{"compound": "AgCuHgGeTe₄", "space_group": "I-4", "method": "r²SCAN", "cell volume per atom [Å³/atom]": 30.4}
{"compound": "TaCuGa₂", "space_group": "P4/mmm", "method": "r²SCAN", "cell volume per atom [Å³/atom]": 14.6}
{"compound": "Ti16GaSi31", "space_group": "C2", "method": "PBEsol", "cell volume per atom [Å³/atom]": 13.9}
{"compound": "FePd₈", "space_group": "I4/mmm", "method": "r²SCAN", "cell volume per atom [Å³/atom]": 14.7}
{"compound": "Ti₂Rh₆B", "space_group": "Fm-3m", "method": "r²SCAN", "cell volume per atom [Å³/atom]": 13.4}
{"compound": "Sb2AsTe", "space_group": "R-3m", "method": "r²SCAN+rVV10", "cell volume per atom [Å³/atom]": 27.3}
{"compound": "Zr₆Ru₇Al₁₆", "space_group": "Fm-3m", "method": "r²SCAN+rVV10", "cell volume per atom [Å³/atom]": 15.9}
{"compound": "LiZrCu₄", "space_group": "F-43m", "method": "r²SCAN", "cell volume per atom [Å³/atom]": 13.8}